Task: estimate the HSE result for a (011)-oriented RuSbAs surface (Pmn21) (terminated by half a plane of Sb over Sb and Ru, from the bulk band edges).
Answer: conduction band minimum below the vacuum level 4.36 eV

Q: What does HSE give for a (10-14)-oriented CaIn2As2 surface (R-3m) (terminated by In over As, from the bulk band edges)?
A: The conduction band minimum below the vacuum level is 3.05 eV.

Q: What does HSE give for a (10-10)-oriented GeSi3O8 surface (P3221) (terminated by half a plane of Si over 2 O, from the bulk band edges)?
A: The conduction band minimum below the vacuum level is 2.18 eV.

Q: What does r²SCAN+U give for a (100)-oriented CaMoO3 surface (P21/c) (terminated by CaO over O, from the bulk band edges)?
A: The conduction band minimum below the vacuum level is 1.64 eV.

Task: estimate the HSE result for a (210)-oriented SrCu2S2 surface (Pnma) (terminated by S over S and Sr, from the bulk band edges).
Answer: conduction band minimum below the vacuum level 3.09 eV

Q: What does r²SCAN give for a (001)-oriented Sr2GdSbO6 surface (P21/c) (terminated by O over 2 Sr, from the bulk band edges)?
A: The conduction band minimum below the vacuum level is -0.08 eV.

Task: estimate the HSE result for a (001)-oriented double perovskite Sr2GdRuO6 surface (terminated by O over 2 Sr, from the bulk band edges).
Answer: conduction band minimum below the vacuum level 2.25 eV

Q: What does r²SCAN give for the (0001) surface of Ca3N2 (R-3c) (ending in N over 3 Ca, from the bulk band edges)?
A: The conduction band minimum below the vacuum level is 1.51 eV.